Computed values

r2SCAN+rVV10, from the Fermi surface predicts that Au2Zn3 in P-3m1 has a mean intraband plasma frequency of 7.72 eV.
r2SCAN, from the Fermi surface gives zeta-Ti4N3 a mean intraband plasma frequency of 3.53 eV.
r2SCAN, from the Fermi surface predicts that Pt1 Si2 in No. 225 has a mean intraband plasma frequency of 5.13 eV.
r2SCAN, from the Fermi surface predicts that Cs1 Ni1 Pb4 in No. 140 has a mean intraband plasma frequency of 2.77 eV.
r2SCAN, from the Fermi surface predicts that SrC6F in P-6m2 has a mean intraband plasma frequency of 4.86 eV.
r2SCAN, from the Fermi surface predicts that Ca2 K1 P6 Pt4 Sr2 Zn2 in No. 164 has a mean intraband plasma frequency of 4.61 eV.
r2SCAN, from the Fermi surface predicts that D019 Ti3In in No. 194 has a mean intraband plasma frequency of 2.18 eV.
PBEsol, from the Fermi surface predicts that Cs1 La1 Ni8 P8 Sr2 in No. 129 has a mean intraband plasma frequency of 3.89 eV.
r2SCAN, from the Fermi surface predicts that Au2 Y1 in No. 139 has a mean intraband plasma frequency of 4.93 eV.
r2SCAN, from the Fermi surface gives CaB4 in P4/mbm a mean intraband plasma frequency of 2.75 eV.
r2SCAN+rVV10, from the Fermi surface gives ordered In0.25Ga0.75 in No. 63 a mean intraband plasma frequency of 7.07 eV.
r2SCAN, from the Fermi surface predicts that D03 TaW3 has a mean intraband plasma frequency of 6.95 eV.